First-principles data

an antiparallel bilayer of GaSe in AbbA BaaB stacking, sites lettered from the bottom, anions in capitals | rev-vdW-DF2 (remark: not checked against measurements) | interlayer shear phonon frequency with the layers treated as rigid: 12.5 1/cm | LB mode frequency (rigid-layer approximation): 25.5 1/cm
Si(NHSiH3)3-NH2 + H2SO4 reaction in water (Si–N bond breaking, silicon nitride cluster model), 1 M pre-complexed etchant, +3 explicit H2O, associative route | ωB97M-V/C-PCM//B3LYP-D4 (remark: this method missed its lab check) | complexation free energy at 25 °C (reactant complex minus separated reactants): -42.5 kJ mol⁻¹ | Gibbs free energy of the first intermediate (adduct) relative to the separated reactants at 25 °C: -1.3 kJ mol⁻¹ | relative Gibbs energy of TS2 (2 H transfers, 25 °C, separated reactants = 0): 7.5 kJ mol⁻¹ | Gibbs free energy change from the separated reactants to the second intermediate, an adduct, at 25 °C: -47.3 kJ mol⁻¹ | Gibbs free energy of TS3 (Si-N bond cleavage) relative to the separated reactants at 25 °C: -30.5 kJ mol⁻¹ | G_rel of the product complex (25 °C, reference: infinitely separated reactants): -103.6 kJ mol⁻¹
solid Y(C12H19N2)(C5H5)2 (C12H19N2 has SMILES CC(C)N=C([N-]C(C)C)C1=CC=CC1), molecular crystal, space group P21/c, Z = 4 in the primitive cell | r2SCAN+rVV10//rev-vdW-DF2 (remark: the same calculation in rev-vdW-DF2 missed its lab check on differences between like compounds) | static sublimation energy without vibrational contributions: 142.8 kJ mol⁻¹ | estimated sublimation enthalpy ΔH_sub at 298 K (static ΔE_sub − 2RT): 137.8 kJ mol⁻¹
monoclinic (P21/c) Hf0.5Zr0.5O2 with Sr on 9.38% of the cation sites and compensating vacancies on 4.69% of the O sites, stress-free, one quasi-random Zr15Hf14Sr3O61 cell | r2SCAN+rVV10 | direction-averaged clamped-strain static permittivity: 19.8 | minimum principal value of the static relative permittivity tensor at fixed strain: 17.0 | intermediate principal value of the clamped static dielectric tensor: 20.6 | largest eigenvalue of the static dielectric tensor at fixed strain: 21.9
reaction Co(iPr-dad)2* → Co(CH3CH(CH3)NCHCHNC(CH3)CH3)(iPr-dad)* + H* on Al/Co-terminated CoAl(110), iPr-dad: 1,4-diisopropyl-1,4-diazabutadiene | harmonic transition-state theory on rev-vdW-DF2 (remark: this method missed its lab check on barriers; the program warned about an electronic state) | log10 of the forward rate constant in s⁻¹ at 200 °C: 12.3 | log10 of the forward rate constant in s⁻¹ at 300 °C: 12.5 | log10 of the forward rate constant in s⁻¹ at 400 °C: 12.6 | log10 of the reverse rate constant in s⁻¹ at 300 °C, per site at unit coverages: -9.1 | base-10 logarithm of the reactive sticking coefficient at 300 °C: 0.0
gas-phase dissociative ionization e⁻ + SbMe2 → SbMe + CH3⁺ + 2 e⁻ | ωB97M-V//ωB97X-D3(BJ) (remark: not checked against measurements) | thermochemical threshold at 0 K: 12.03 eV
amorphous form of InGaZnO4, Ga atom (bonded to 4 O; 3.93 Å from the defect) at an O vacancy (charge 0; the missing O was bonded to 2 In and 1 Ga; nearest metals In at 1.9 Å, In at 1.9 Å, Ga at 3.0 Å, In at 3.1 Å and Ga at 3.5 Å) | r2SCAN (remark: such values missed their lab check; a learned potential made the glass) | ⁷¹Ga NMR quadrupolar coupling parameter C_Q: -9.7 MHz | asymmetry parameter η of the electric field gradient tensor: 0.87
(11-20) 180° domain wall in R3c LiTaO3, Y-wall, c-plane biaxial strain -3% | HSE06 on r2SCAN+rVV10 geometries (remark: not checked against measurements) | theoretical band gap E_g (of a single domain, on the supercell's k-mesh): 5.52 eV | theoretical band gap E_g (with the walls, on the supercell's k-mesh): 5.15 eV | ΔE_VBM relative to a single domain: 0.06 eV | conduction band edge relative to a single domain's: -0.32 eV
shorted ZrO2 FeCAP (Pca21 phase, (001) orientation) with NiAl(110) on both sides, MFM stack with abrupt interfaces, single-domain FE of 8 cation layers, CsCl-type NiAl strained to the FE lattice, P counted from nonpolar cubic fluorite | r2SCAN+rVV10 (remark: not checked against measurements; the electrode is strained by up to 7.8%; an electrode reconstructed) | E_z in the film (+z along the out-of-plane polarization): -2.3 MV/cm
hydroxylated monoclinic HfO2 (-111) facet with 2.3 terminal OH and 2.3 μ-OH groups per nm², surface O atom (bonded to H and Hf, and to Mg of the adsorbate; accepting an H bond from O; 0.2 Å above the adsorbate-free surface's top heavy atom) beside intact adsorbed MgCp2, surface concentration Γ = 0.76 nm⁻² | HSE06 ΔSCF on r2SCAN+rVV10 geometries (remark: its lab check passed, but had no case like this; partly dissociated, with a bond stretched by over 18%) | O 1s core-level binding energy (CLBE, from the surface's pre-adsorption vacuum level, aligned to one measured peak): 536.67 eV | O 1s relative binding energy (substrate line set to zero): 1.47 eV
HfZrO4 (HZO) (Pc, monoclinic), hafnium vacancy, polar orthorhombic phase, Hf and Zr in alternate (001) planes, charge -1, spin 1/2, about C1 symmetry, nucleus: Zr with 7 O at 1.98 to 2.29 Å, 4.63 Å from the atom with the most spin | r2SCAN on HSE06 geometries (remark: the state is in doubt; the isotropic part is numerically unsure by about 3 MHz; the isotropic part lacks core polarization; in a test radical the isotropic part was over 25% off the all-electron value) | isotropic ⁹¹Zr HFCC: -0.09 MHz
amorphous form of In2O3, In atom (bonded to 5 O; 3.44 Å from the defect) at interstitial H (charge +1; as a hydroxyl; nearest metals In at 2.5 Å, In at 2.6 Å, In at 2.9 Å, In at 3.1 Å and In at 3.3 Å) | r2SCAN (remark: not checked against measurements; a learned potential made the glass; the structure isn't a minimum in HSE06; without the cell's charged background, about 0.2 eV higher per unit of positive charge; with the core hole its sign may differ) | In 1s binding energy shift without final-state effects, relative to the In average in the defect-free film: 0.39 eV | ΔE_B(In 1s, initial state) with respect to the same site in the defect-free cell: 0.01 eV
bare Cu(111), C atom (bonded to H and 2 N) of intact adsorbed imidazole, coverage 1.14 per nm² | r2SCAN on r2SCAN+rVV10 geometries | C Bader charge (ground state): 1.04 e | net Bader charge of the core-ionized carbon atom, core-hole charge included: -0.26 e | adsorbate Bader electron gain in the core-hole state (overstates charge transfer): 0.75
gaseous PCl2(NCO)⁺, doublet, cation of: dichloro(isocyanato)phosphine | ωB97X-D3(BJ) | central atom–ligand distance d(P–Cl): 1.947 angstrom | R_P–N: 1.599 angstrom | angle subtended at P by two Cl atoms: 110 ° | Cl–P–N angle: 110 °
reaction Ir(EtCp)(chd)* + O* → Ir(cyclo[CH2CHCHCHCHCH])(EtCp)* + OH* on Ir(211), chd: 1,3-cyclohexadiene | harmonic transition-state theory on optB88-vdW//rev-vdW-DF2 (remark: the same calculation in rev-vdW-DF2 missed its lab check on barriers; a much lower path may exist) | log10 of the forward rate constant in s⁻¹ at 200 °C, per site at unit coverages: -7.3 | log10 of the forward rate constant in s⁻¹ at 300 °C, per site at unit coverages: -3.9 | log10 of the forward rate constant in s⁻¹ at 400 °C, per site at unit coverages: -1.4 | log10 of the reverse rate constant in s⁻¹ at 300 °C, per site at unit coverages: -12.0
O vacancy with one H inside, in amorphous GaZnO (cation ratio Ga:Zn = 1:5), avg. over sites | HSE06 (remark: a learned potential made the glass; not checked against measurements) | ΔE_fill per H from H2 gas, empty vacancy q = 0, filled vacancy q = +1, E_F at CBM (negative = energetically favourable): -0.23 eV | ΔE_fill per H from H2 gas, empty vacancy q = +2, filled vacancy q = +1, E_F at CBM (negative = energetically favourable): -1.12 eV
amorphous Ga2O3, O atom (bonded to 3 Ga; 2.50 Å from the defect) at interstitial H (charge -1; as H on metal; nearest metals Ga at 1.6 Å, Ga at 2.2 Å, Ga at 2.5 Å, Ga at 2.6 Å and Ga at 3.2 Å) | LAK on r2SCAN geometries (remark: such values missed their lab check; a learned potential made the glass; usually not the lowest form at this charge; includes a lasting rearrangement of the glass) | ¹⁷O NMR quadrupolar coupling parameter C_Q: 5.48 MHz
CF2(ads) on TiN(111) with oxygen termination (1 ML, next nitrogen sites) and an H:O ratio of 1:3 in the terminating layer, H being bound to O, coverage 1.08 per nm², reacted: CHF2 (with H from the surface, on O) | rev-vdW-DF2 (remark: not checked against measurements; an idealized termination; other products may be lower) | reaction energy for chemisorption from the gas, with reaction at the surface (negative = exothermic): -2.61 eV
monolayer WS2, etch step Cl2(g) → Cl (held as an anion, near the surface but with no covalent bond to it) + Cl (on 1 S) (Cl2 breaking its Cl-Cl bond), cell area 1.39 nm² | r2SCAN+rVV10 (remark: not checked against measurements) | barrier height measured from the adsorbed state: 1.46 eV | energy of the transition state relative to the isolated reactants: 1.21 eV | barrier height for the reverse reaction: 0.07 eV | effective activation energy E_a,eff (largest uphill climb from any state to a later one): 1.46 eV
CHCHCHC* dissociation to CCHCHC* + H* at the (110) surface of molybdenum | RPBE//rev-vdW-DF2 (remark: not checked against measurements) | reaction energy with each species adsorbed separately: -0.31 eV
N dangling bond (backed by three Ga) with O in place of the N near the interface of Al2SiO5 on GaN(0001), interface 2 (Al2SiO5 on N-polar GaN(000-1)), 1.2 Å into the GaN | HSE06 (remark: one site in one model; shallow levels aren't counted) | lowest-energy charge state over the entire GaN bandgap: 0.00 e
the aqueous oxidation of the Ge-Sn bond of GeF3-SnH3 (a cluster model of GeSn) by peracetic acid, 3 further explicit waters, etchant at 1 mol/L, multistep oxidation | ωB97M-V/C-PCM//B3LYP-D4 (remark: this method missed its lab check) | Gibbs free energy barrier at 25 °C (largest rise from the reactants or any preceding minimum, including off-path minima): 72.3 kJ mol⁻¹ | log10(k_Eyring/s⁻¹) per bond at 25 °C with 1 mol/L etchant: 0.1
β-silicon nitride, magnesium dopant on a silicon site, lowest formation energy configuration for each q | r2SCAN (remark: the supercell may bias an open shell's anisotropy; not checked against measurements) | slope of the defect formation energy versus biaxial strain in the (001) plane (tensile positive) for charge state 0: -263 meV/% | strain sensitivity of the defect formation energy under [100] uniaxial tensile stress, signed minimum over orientations (q = 0): -128 meV/% | maximum ∂E_form/∂ε over orientations, uniaxial tension along [100] with lateral relaxation, charge state 0: -33 meV/%
gas-phase ion-pair formation e⁻ + SnCl3(OiPr) → SnCl2(OiPr)⁺ + Cl⁻ + e⁻ | r2SCAN-D4//ωB97X-D3(BJ) (remark: not checked against measurements) | thermochemical threshold at 0 K: 8.06 eV